{"formula": "Ni3IrSe8", "case": "isolated sheet", "xc": "r2SCAN+SOC", "work function [eV]": 5.43}